r2SCAN+SOC run on Mg5Pd in P4/mmm finished: electronic density of states near the Fermi level (within about 0.4 eV) = 0.336 states/eV per atom
DFT-r2SCAN run on SnCuAgTe3 in #11, neutral copper on the tellurium site (next to 3 Ag, 2 Sn and 1 Te), 24-atom supercell, referenced to the pure elements (remark: doubtful: the cells may differ in a second way, such as a distortion that only some of them made, so their differences needn't come from the stated change) finished: formation energy = 1.03 eV
DFT-r2SCAN run on YbAl2Ge2 in P-3m1, (0001) surface, 20.2 Å film finished: mean NN distance = 2.596 angstrom, shortest interatomic distance = 2.442 angstrom
DFT-PBEsol run on GaCuSiO4 in #24, aluminum substituting for silicon, site fraction 1/4 finished: cell spin magnetic moment = 1 μ_B, highest spin magnetic moment among all atomic sites = 0.227 μ_B
DFT-HSE06 run on SrMg6Au4 in P-6m2, neutral O interstitial, 33-atom cell, from the pure elements (remark: doubtful: it includes the strain energy of another functional's geometry) finished: formation energy = -3.02 eV
PBEsol+DMFT run on alpha-OsP4 in P21/c, Mn substituting for Os, 1 in 6 finished: maximum long-time d-shell magnetic moment in the paramagnetic phase = 1.180 μ_B, highest instantaneous on-site magnetic moment of the d electrons = 1.923 μ_B
LAK run on Mg4La2PtCu in Amm2, neutral La vacancy (next to 10 Mg and 3 Pt), 32-atom cell, from the pure elements (remark: doubtful: it includes the strain energy of another functional's geometry) finished: formation energy = 2.39 eV
HSE12s run on HfTiMoSi6 in P2, neutral Hf-on-Mo antisite, 36-atom cell finished: electronic density of states near the Fermi level (within about 0.4 eV) = 0.231 states/eV per atom
GAM run on TiHf3Sc6N8 in #8 (remark: doubtful: it includes the strain energy of another functional's geometry) finished: E_f = -1.06 eV atom⁻¹
DFT-HSE06 run on CuSiAsS in #160, (11-20) face, film thickness 3.8 Å finished: calculated electronic band gap = 1.99 eV
SevenNet-l3i5+D3(BJ) (machine-learned potential) run on Sn2Ca6O in #225 finished: E_f = -1.19 eV atom⁻¹
DFT-HSE06 run on BiAuPd2 in #225, antimony substituting for bismuth, site fraction 1/8 finished: electronic density of states near the Fermi level (within about 0.4 eV) = 0.289 states/eV per atom
OFR2 run on Zr4RuOs3Fe4Sn4 in P-43m (remark: doubtful: it includes the strain energy of another functional's geometry) finished: E_f = -0.28 eV atom⁻¹
v2-sregTM run on TaFePt2 in I4/mmm, (100) surface, 5.7 Å film finished: vacuum work function = 4.89 eV
r2SCAN+rVV10 run on hafnium trisulphide in #11, indium substituting for sulfur (site 1 of 3), 4.17% In doping (remark: doubtful) finished: cell spin magnetic moment = 0.333 μ_B, highest spin magnetic moment among all atomic sites = 0.032 μ_B
r2SCAN+SOC run on Nb2Ta6Ti in #164, (0001) face, film thickness 17.0 Å (remark: doubtful: it includes the strain energy of another functional's geometry) finished: surface energy = 2.77 J/m^2
DFT-PBEsol run on ordered Ga0.5Al0.5Bi in #122, (110) face, film thickness 9.0 Å finished: surface energy = 0.43 J/m^2
DFT-r2SCAN run on TaHf2SSe5, bismuth substituting for tantalum in a sheet, site fraction 1/5 finished: electronic density of states near the Fermi level (within about 0.4 eV) = 0.222 states/eV per atom
DFT-r2SCAN run on Nb3Ir in Pm-3n, Lu substituting for Nb, 2.08% Lu finished: unit-cell parameter a = 5.156 angstrom, avg. dopant–NN distance (14 neighbors) = 3.029 angstrom, volume change per atom = 0.407 %
DFT-PBEsol run on Sn3Ga12Sb6TeS2 in #42 finished: E_f = -0.12 eV atom⁻¹
DFT-r2SCAN run on Zn4Au5Hf in #123, gallium substituting for zinc (site 1 of 2), site fraction 1/16 finished: energy of substitution = 0.30 eV
DFT-r2SCAN run on AgIn in #51 finished: electronic density of states near the Fermi level (within about 0.4 eV) = 0.277 states/eV per atom, ΔH_mix from the P63/mmc end members Ag and In = -12.36 meV atom⁻¹
DFT-r2SCAN run on ordered InP0.125As0.875 in #8, lead substituting for indium (site 5 of 8), site fraction 1/16 finished: energy of substitution = 1.36 eV
r2SCAN+SOC run on RuIr4 in I4/m, (110) surface, 17.1 Å film finished: electronic density of states near the Fermi level (within about 0.2 eV) = 1.000 states/eV per atom